Task: estimate the HSE result for Al2Mg4N7SeTa2 [#8] (near configuration).
Answer: computed widest gap near the Fermi level 3.653 eV and computed gap between filled and empty levels 0.000 eV

Q: What does r²SCAN give for a (11-20)-oriented BiNSr3 surface [#194] (7.2 Å slab)?
A: The surface energy is 0.7 J/m².

Q: What does HSE give for the Mg(Ag) defect (4-fold site) in Ag6GeO8S [#141] (site fraction 1/12)?
A: The computed gap between filled and empty levels is 0.000 eV.

Task: estimate the rVV10 result for a sheet of Sc2S2BrI [Pmm2] (2 layers).
Answer: computed smallest direct gap 1.649 eV